When LaY5Sc2O12 (P1) is calculated with MACE-MPA-0 (machine-learned potential), the bulk modulus is 136 GPa.
We ran PET-MAD-S 1.6 (machine-learned potential) on W5Mo3 (P-4m2) and found that its bulk modulus is 228 GPa.
When Hg2SSe (P3m1) is calculated with Stillinger-Weber (force field), the bulk modulus is 59 GPa.
When CaLa2Al2 (Cmmm) is calculated with PBEsol, the bulk modulus is 31 GPa.